| crystal | space group | method | result |
|---|---|---|---|
| BeZnCd4Se6 | Cm | PET-OMAD-S (machine-learned potential) | Voigt–Reuss–Hill shear modulus 20.15 GPa; aggregate Young's modulus Y (VRH) 53.94 GPa; Poisson's ratio (Voigt–Reuss–Hill average) 0.338; longitudinal sound velocity vl (polycrystalline) 3.852 km/s; transverse sound velocity vt of the polycrystalline aggregate 1.904 km/s; Debye temperature ΘD from the average sound velocity 218.1 K |
| rhombohedral Al3 Cr1 Ga1 | R3̄m | DFT (PBEsol) | Voigt–Reuss–Hill shear modulus 70.62 GPa; aggregate Young's modulus Y (VRH) 169.9 GPa; highest Γ-point phonon frequency of the simulation cell 429.1 cm-1; Poisson's ratio (Voigt–Reuss–Hill average) 0.203; longitudinal sound velocity vl (polycrystalline) 7.075 km/s; transverse sound velocity vt of the polycrystalline aggregate 4.318 km/s |
| rhombohedral Au4 P2 Sr1 | R3̄m | PET-OMat-S (machine-learned potential) | Voigt–Reuss–Hill shear modulus 14.36 GPa; aggregate Young's modulus Y (VRH) 40.56 GPa; C11 115.2 GPa; C12 86.42 GPa; C13 52.20 GPa; C33 97.87 GPa |
| rhombohedral K1 Te2 Y1 | R3̄m | DFT (PBEsol) | Voigt–Reuss–Hill shear modulus 18.29 GPa; aggregate Young's modulus Y (VRH) 45.62 GPa; C11 58.47 GPa; C12 15.90 GPa; C13 18.75 GPa; C33 47.28 GPa |
| rhombohedral ordered ZnS₀.₆Se₀.₂Te₀.₂ | R3m | PET-OMat-S (machine-learned potential) | Voigt–Reuss–Hill shear modulus 27.48 GPa; aggregate Young's modulus Y (VRH) 71.15 GPa; C11 94.28 GPa; C12 40.16 GPa; C13 34.30 GPa; C33 114.7 GPa |
| orthorhombic O1 Rb1 | Immm | PET-OMAD-S (machine-learned potential) | Voigt–Reuss–Hill shear modulus 7.96 GPa; aggregate Young's modulus Y (VRH) 21.79 GPa; Poisson's ratio (Voigt–Reuss–Hill average) 0.369; longitudinal sound velocity vl (polycrystalline) 3.142 km/s; transverse sound velocity vt of the polycrystalline aggregate 1.431 km/s; Debye temperature ΘD from the average sound velocity 172.2 K |
| monoclinic ordered CuInTe₀.₅S₁.₅ | C2 | DFT (PBEsol) | Voigt–Reuss–Hill shear modulus 24.38 GPa; aggregate Young's modulus Y (VRH) 65.35 GPa; highest Γ-point phonon frequency of the simulation cell 300.4 cm-1; mixing enthalpy with respect to I4̄2d CuInS₂ and I4̄2d CuInTe₂ 25.03 meV atom⁻¹; Poisson's ratio (Voigt–Reuss–Hill average) 0.340; longitudinal sound velocity vl (polycrystalline) 4.355 km/s |
| tetragonal Ag1 Na2 O4 P1 | I4̄2m | PET-MAD-S 1.6 (machine-learned potential) | Voigt–Reuss–Hill shear modulus 21.98 GPa; aggregate Young's modulus Y (VRH) 59.59 GPa; C11 100.5 GPa; C12 65.18 GPa; C13 52.69 GPa; C33 84.50 GPa |
| Ba4Sc4As3P | I4mm | MACE-MPA-0 (machine-learned potential) | Voigt–Reuss–Hill shear modulus 12.54 GPa; aggregate Young's modulus Y (VRH) 33.60 GPa; highest Γ-point phonon frequency of the simulation cell 247.5 cm-1; mixing enthalpy with respect to P4/nmm BaScAs and P4/nmm BaScP -5.310 meV atom⁻¹; Poisson's ratio (Voigt–Reuss–Hill average) 0.340; longitudinal sound velocity vl (polycrystalline) 3.576 km/s |
| Y4AsP2Te | Cmmm | MACE-MPA-0 (machine-learned potential) | Voigt–Reuss–Hill shear modulus 52.98 GPa; aggregate Young's modulus Y (VRH) 129.8 GPa; Poisson's ratio (Voigt–Reuss–Hill average) 0.225; longitudinal sound velocity vl (polycrystalline) 5.379 km/s; transverse sound velocity vt of the polycrystalline aggregate 3.203 km/s; Debye temperature ΘD from the average sound velocity 361.4 K |
| orthorhombic Hf1 Nb3 Pd3 Ti3 Zr2 | Cmm2 | PET-OMat-S (machine-learned potential) | Voigt–Reuss–Hill shear modulus 39.93 GPa; aggregate Young's modulus Y (VRH) 109.1 GPa; highest Γ-point phonon frequency of the simulation cell 241.6 cm-1; mixing enthalpy with respect to P4mm HfTiNbPd and P4mm ZrTiNbPd -0.253 meV atom⁻¹; Poisson's ratio (Voigt–Reuss–Hill average) 0.366; longitudinal sound velocity vl (polycrystalline) 4.727 km/s |
| rhombohedral La1 O2 Sc1 | R3̄m | DFT (PBEsol) | Voigt–Reuss–Hill shear modulus 44.01 GPa; aggregate Young's modulus Y (VRH) 116.1 GPa; C11 152.8 GPa; C12 64.21 GPa; C13 81.14 GPa; C33 223.6 GPa |
| tetragonal Cu5 Ni1 Pt2 | I4/mmm | MACE-MPA-0 (machine-learned potential) | Voigt–Reuss–Hill shear modulus 59.69 GPa; aggregate Young's modulus Y (VRH) 159.1 GPa; highest Γ-point phonon frequency of the simulation cell 238.1 cm-1; mixing enthalpy with respect to Pm3̄m PtNi₃ and Pm3̄m PtCu₃ 20.83 meV atom⁻¹; Poisson's ratio (Voigt–Reuss–Hill average) 0.333; longitudinal sound velocity vl (polycrystalline) 4.381 km/s |
| tetragonal La1 Pd2 Y1 | P4/mmm | PET-OMat-S (machine-learned potential) | Voigt–Reuss–Hill shear modulus 19.77 GPa; aggregate Young's modulus Y (VRH) 54.64 GPa; C11 108.4 GPa; C12 61.28 GPa; C13 59.22 GPa; C33 118.0 GPa |
| Sr2MgP2 | Cmc21 | PET-MAD-S 1.6 (machine-learned potential) | Voigt–Reuss–Hill shear modulus 30.20 GPa; aggregate Young's modulus Y (VRH) 73.95 GPa; Poisson's ratio (Voigt–Reuss–Hill average) 0.224; longitudinal sound velocity vl (polycrystalline) 5.136 km/s; transverse sound velocity vt of the polycrystalline aggregate 3.061 km/s; Debye temperature ΘD from the average sound velocity 336.5 K |
| rhombohedral Ge7 S5 Se2 | R3̄m | PET-OMAD-S (machine-learned potential) | Voigt–Reuss–Hill shear modulus 36.29 GPa; aggregate Young's modulus Y (VRH) 92.62 GPa; C11 116.6 GPa; C12 36.87 GPa; C13 54.84 GPa; C33 94.85 GPa |
| tetragonal Ag1 As4 Li3 Sr4 | I4̄2m | DFT (PBEsol) | Voigt–Reuss–Hill shear modulus 31.18 GPa; aggregate Young's modulus Y (VRH) 76.60 GPa; highest Γ-point phonon frequency of the simulation cell 373.4 cm-1; mixing enthalpy with respect to P4/nmm LiSrAs and P4/nmm AgSrAs -8.707 meV atom⁻¹; Poisson's ratio (Voigt–Reuss–Hill average) 0.228; longitudinal sound velocity vl (polycrystalline) 4.347 km/s |
| hexagonal Au1 N2 Ti3 | P6₃/mmc | MACE-MPA-0 (machine-learned potential) | Voigt–Reuss–Hill shear modulus 72.12 GPa; aggregate Young's modulus Y (VRH) 190.2 GPa; C11 294.4 GPa; C12 103.0 GPa; C13 122.3 GPa; C33 288.0 GPa |
| monoclinic Hf2 O6 Ti1 | C2/m | SevenNet-l3i5 (machine-learned potential) | Voigt–Reuss–Hill shear modulus 54.04 GPa; aggregate Young's modulus Y (VRH) 143.6 GPa; highest Γ-point phonon frequency of the simulation cell 761.6 cm-1; mixing enthalpy with respect to C2/m HfO₂ and C2/m TiO₂ 6.016 meV atom⁻¹; Poisson's ratio (Voigt–Reuss–Hill average) 0.329; longitudinal sound velocity vl (polycrystalline) 5.623 km/s |
| tetragonal Ca1 Pd2 Zr1 | P4/mmm | PET-OMat-S (machine-learned potential) | Voigt–Reuss–Hill shear modulus 27.41 GPa; aggregate Young's modulus Y (VRH) 73.00 GPa; C11 113.7 GPa; C12 67.30 GPa; C13 44.57 GPa; C33 111.9 GPa |
| orthorhombic ordered In₀.₂Ga₀.₄Al₀.₄P | Imm2 | PET-OMAD-S (machine-learned potential) | Voigt–Reuss–Hill shear modulus 39.73 GPa; aggregate Young's modulus Y (VRH) 101.7 GPa; Poisson's ratio (Voigt–Reuss–Hill average) 0.280; empirical Vickers hardness estimate 5.999 GPa; longitudinal sound velocity vl (polycrystalline) 5.987 km/s; transverse sound velocity vt of the polycrystalline aggregate 3.309 km/s |
| tetragonal rubidium tellurate | I4̄2m | SevenNet-0+D3(BJ) (machine-learned potential) | Voigt–Reuss–Hill shear modulus 2.87 GPa; aggregate Young's modulus Y (VRH) 8.16 GPa; C11 28.01 GPa; C12 18.03 GPa; C13 14.90 GPa; C33 16.68 GPa |
| Mg3Zn2STe4 | Cm | PET-MAD-S 1.6 (machine-learned potential) | Voigt–Reuss–Hill shear modulus 17.93 GPa; aggregate Young's modulus Y (VRH) 47.26 GPa; Poisson's ratio (Voigt–Reuss–Hill average) 0.318; longitudinal sound velocity vl (polycrystalline) 3.978 km/s; transverse sound velocity vt of the polycrystalline aggregate 2.055 km/s; Debye temperature ΘD from the average sound velocity 222.5 K |
| tetragonal As2 Au1 In3 Te2 | P4̄m2 | DFT (PBEsol) | Voigt–Reuss–Hill shear modulus 18.64 GPa; aggregate Young's modulus Y (VRH) 50.01 GPa; C11 78.92 GPa; C12 33.72 GPa; C13 44.41 GPa; C33 69.33 GPa |
| monoclinic Ga1 In3 N1 Sb3 | Pm | PET-OMat-S (machine-learned potential) | Voigt–Reuss–Hill shear modulus 11.73 GPa; aggregate Young's modulus Y (VRH) 32.17 GPa; Poisson's ratio (Voigt–Reuss–Hill average) 0.371; longitudinal sound velocity vl (polycrystalline) 3.176 km/s; transverse sound velocity vt of the polycrystalline aggregate 1.437 km/s; Debye temperature ΘD from the average sound velocity 157.0 K |
| monoclinic Cd1 P1 Sb1 | C2 | DFT (PBEsol) | Voigt–Reuss–Hill shear modulus 20.16 GPa; aggregate Young's modulus Y (VRH) 51.81 GPa; Poisson's ratio (Voigt–Reuss–Hill average) 0.285; longitudinal sound velocity vl (polycrystalline) 3.431 km/s; transverse sound velocity vt of the polycrystalline aggregate 1.882 km/s |
| tetragonal Al3 N1 P2 | I4̄m2 | PET-OMat-S (machine-learned potential) | Voigt–Reuss–Hill shear modulus 60.08 GPa; aggregate Young's modulus Y (VRH) 151.5 GPa; C11 205.6 GPa; C12 47.10 GPa; C13 76.81 GPa; C33 141.8 GPa |
| TaNbCu3Al3 | P4mm | PET-OMAD-S (machine-learned potential) | Voigt–Reuss–Hill shear modulus 63.72 GPa; aggregate Young's modulus Y (VRH) 165.5 GPa; C11 197.8 GPa; C12 118.3 GPa; C13 98.86 GPa; C33 206.1 GPa |
| LaScTa2O8 | C2 | DFT (PBEsol) | Voigt–Reuss–Hill shear modulus 30.61 GPa; aggregate Young's modulus Y (VRH) 85.88 GPa; Poisson's ratio (Voigt–Reuss–Hill average) 0.403; longitudinal sound velocity vl (polycrystalline) 4.966 km/s; transverse sound velocity vt of the polycrystalline aggregate 2.003 km/s |
| Ti4CSb2P | P-3m1 | PET-OMat-S (machine-learned potential) | Voigt–Reuss–Hill shear modulus 65.06 GPa; aggregate Young's modulus Y (VRH) 166.6 GPa; C11 191.1 GPa; C12 88.99 GPa; C13 96.75 GPa; C33 189.3 GPa |
| monoclinic Ba2 O2 Sb2 Te3 | C2/m | DFT (PBEsol) | Voigt–Reuss–Hill shear modulus 20.62 GPa; aggregate Young's modulus Y (VRH) 51.55 GPa; highest Γ-point phonon frequency of the simulation cell 543.8 cm-1; Poisson's ratio (Voigt–Reuss–Hill average) 0.250; longitudinal sound velocity vl (polycrystalline) 3.195 km/s; transverse sound velocity vt of the polycrystalline aggregate 1.845 km/s |
| orthorhombic Al5 Mo3 | Cmmm | PET-OMAD-S (machine-learned potential) | Voigt–Reuss–Hill shear modulus 72.19 GPa; aggregate Young's modulus Y (VRH) 188.3 GPa; Poisson's ratio (Voigt–Reuss–Hill average) 0.305; longitudinal sound velocity vl (polycrystalline) 6.579 km/s; transverse sound velocity vt of the polycrystalline aggregate 3.488 km/s; Debye temperature ΘD from the average sound velocity 472.8 K |